Simulation summary

Compound & Space group & System & Functional & Remark & Result \\
\hline
Fe1 Ge3 Ni5 & P6_3/mcm, hexagonal & - & r²SCAN & - & volume 12 Å3/atom \\
Nb11VSi11B & Amm2 & (120) surface & r²SCAN & - & surface energy γ 1.7 J m⁻² \\
Ba1 Sc2 Se4 & Pnma, orthorhombic & - & r²SCAN+rVV10 & - & net spin moment 0.0 μB/atom \\
B2 La1 O6 Y1 & Pmn2_1, orthorhombic & (101) slab & r²SCAN & - & surface energy γ 0.9 J m⁻² \\
Ag2 Be1 S4 Si1 & I-4, tetragonal & - & r²SCAN & - & rigidity modulus 23 GPa; tensile modulus 63 GPa \\
Cd1 Te3 & P-3m1, trigonal & (11-21) slab & r²SCAN+D4 & perhaps lowered by a distortion & surface energy γ 0.1 J m⁻² \\
NaCr4Tc(CO)20(C2HNF2)3(CN)F2 & P1, triclinic & - & r²SCAN+rVV10 & the magnetic order is undecided & maximum magnetic moment on an individual atom 2.94 Bohr magnetons; magnetic polarization J 0.06 T; energy gain of the FM state over the most stable alternative spin configuration 0.0 meV per magnetic atom \\
Tl2Ru2O7 pyrochlore & - & neutral vacancy on the O sublattice (V_O) & r²SCAN & - & total magnetic moment change ΔM upon vacancy formation 0.01 Bohr magnetons \\
Ba5 Br2 Nb1 O9 Sc2 & P4mm, tetragonal & - & r²SCAN & - & compression modulus 60 GPa \\
ordered Cs2Zr0.5Ti0.5As2 & I222, orthorhombic & - & r²SCAN & - & enthalpy of formation -0.9 eV atom⁻¹ \\
C3 F1 Ti4 & P6_3/mmc, hexagonal & - & r²SCAN & - & volume 11 Å3/atom \\
N1 Sc1 V1 & P4/nmm, tetragonal & (110) slab & r²SCAN & - & work function 3.0 eV \\
Al4 Ga2 O9 & P-3c1, trigonal & - & DD-r²SCANH with spin-orbit coupling & - & calculated energy band gap 8.4 eV \\
As1 Cl5 Ni2 Sr6 & I4/mmm, tetragonal & - & r²SCAN+rVV10 & - & net spin moment 0.0 μB/atom \\
cubic BaNbO3 & - & (211) slab & r²SCAN & - & work function 2.5 eV \\
Hf2 Ir1 Mn1 & P4/mmm, tetragonal & - & r²SCAN & - & net spin moment 0.0 μB/atom \\